Formula	System	Method	Remark	Result
surface reaction SiCl4* → SiCl3* + Cl* on the (110) face of CsCl-type RuSi with mixed Ru–Si termination and 16.5 preadsorbed Ru per nm²	supercell area of 0.97 nm²	harmonic transition-state theory on RPBE//rev-vdW-DF2	the program warned about an electronic state; the saddle is mainly another motion than the bond's breaking; may be too fast, as any rise to the separated fragments isn't counted; DFT didn't follow the whole path; further bonds break past the saddle	log10 of the reaction probability per collision from the gas (300 °C) -9.1
WSi2(112) surface reaction SiHCl3* → SiCl3* + H* (tetragonal structure, Si-terminated slab, 14.5 at./nm² of preadsorbed Si)	supercell area of 1.24 nm²	harmonic transition-state theory on RPBE//rev-vdW-DF2	the search may have missed a lower arrangement of the layer	log10 of the reaction probability per collision from the gas (300 °C) -11.2
reaction Al(CH3CH(CH2)CH3)3* → Al(CH3CH(CH2)CH3)2* + CH3CH(CH2)CH3* on Al-terminated RuAl(100) precovered with 6.2 CO per nm²	supercell area of 1.61 nm²	harmonic transition-state theory on r²SCAN+rVV10//rev-vdW-DF2	the same calculation in rev-vdW-DF2 missed its lab check on clean surfaces' barriers; the barrier may be far too high, as the path may not begin at the reactant's lowest pose; the layer rearranges into a higher form than its reference, and a lower one may exist; any barrier to entering the layer is left out; only an estimate, as no saddle converged; may be too fast, as any rise to the separated fragments isn't counted	log10 of the reaction probability per collision from the gas (300 °C, if the layer doesn't block it) -3.8
Ru(acac)3* → Ru(acac)2* + acac* on CH3-modified Ru(10-15) (CH3 coverage 4.1 nm⁻²)	1.69 nm² cell, acac: acetylacetonate	harmonic transition-state theory on RPBE//rev-vdW-DF2	any barrier to entering the layer is left out; may be too fast, as any rise to the separated fragments isn't counted	log10 of the reaction probability per collision from the gas (300 °C, if the layer doesn't block it) -35.0
reaction Ni(iPr-amd)2* → Ni(iPr-amd)* + iPr-amd* on Ni/Si-terminated NiSi(111) precovered with 3.9 CH3 per nm²	1.54 nm² cell, iPr-amd: N,N'-diisopropylacetamidinate	harmonic transition-state theory on RPBE//rev-vdW-DF2	the surface itself rearranges; the layer rearranges into a higher form than its reference, and a lower one may exist; a lower path may have been missed; any barrier to entering the layer is left out; may be too fast, as any rise to the separated fragments isn't counted	log10 of the reaction probability per collision from the gas (300 °C, if the layer doesn't block it) -40.2
RhCl(PF3)2(a) → Rh(PF3)2(a) + Cl(a) on the Rh(211) surface with a preadsorbed oxygen density of 7.9 atoms/nm²	supercell area of 1.78 nm²	harmonic transition-state theory on rev-vdW-DF2	this method missed its lab check on clean surfaces' barriers; the barrier may be far too high, as the path may not begin at the reactant's lowest pose; the saddle has no imaginary mode on a rigid slab; the layer rearranges into a higher form than its reference, and a lower one may exist; may be too fast, as any rise to the separated fragments isn't counted	log10 of the reaction probability per collision from the gas (300 °C, if the layer doesn't block it) 0.0
cleavage of Ta(CH3)3Cl2* into Ta(CH3)3Cl* + Cl* on a TaSi2(10-12) slab terminated by Si and pre-covered by 6.5 CH3 per nm²	supercell area of 1.53 nm²	harmonic transition-state theory on rev-vdW-DF2	this method missed its lab check on clean surfaces' barriers; the saddle has no imaginary mode on a rigid slab; the surface itself rearranges; the layer rearranges into a higher form than its reference, and a lower one may exist; may be too fast, as any rise to the separated fragments isn't counted	log10 of the reaction probability per collision from the gas (300 °C, if the layer doesn't block it) -21.7
the reaction NbF5* → NbF4* + F* on Si-terminated NbSi2(10-12) precovered with 3.3 N(CH3)2 per nm²	1.53 nm² cell	harmonic transition-state theory on optB88-vdW//rev-vdW-DF2	the same calculation in rev-vdW-DF2 missed its lab check on clean surfaces' barriers; the surface itself rearranges; the search may have missed a lower arrangement of the layer; may be too fast, as any rise to the separated fragments isn't counted	log10 of the reaction probability per collision from the gas (300 °C, if the layer doesn't block it) 0.0